Computed values

Q: What does r2SCAN+rVV10 give for Cs12Br13 (space group C2/m)?
A: The ΔE_f is -2.0 eV atom⁻¹.

Q: What does DFT-PBEsol give for Ag1 Al6 B60 La11 (space group P4/mmm)?
A: The ΔE_f is -0.5 eV atom⁻¹.

Q: What does DFT-PBEsol give for N12 Zr11 (space group P-3m1)?
A: The ΔE_f is -1.8 eV atom⁻¹.

Q: What does r2SCAN+rVV10 give for Sc6Ge7Br14Cl18 (space group P1)?
A: The density is 3.22 g cm⁻³, the decomposition energy ΔE_d (compound minus competing phases) is 17 meV per atom and the cohesive energy (E_coh) is 3.76 eV atom⁻¹.

Task: estimate the DFT-r2SCAN result for the (110) face of Co2 Fe1 Hf1 (space group P4/mmm).
Answer: E_vac − E_F 4.3 eV

Q: What does r2SCAN+rVV10 give for ordered Mg0.25Cd0.5Zn0.25Te (space group I-4)?
A: The compression modulus is 44 GPa.

Task: estimate the DFT-r2SCAN result for As1 N1 Zr1 (space group Cmcm).
Answer: density 5.31 g cm⁻³, decomposition energy ΔE_d (compound minus competing phases) 105 meV per atom, cohesive energy (E_coh) 5.65 eV atom⁻¹ and Fermi-level density of states 0.15 per eV per atom

Q: What does HSE06+D3 give for Cl1 H1 In1 N1 (space group P2_1/c)?
A: The mean atomic volume is 15 Å³/atom.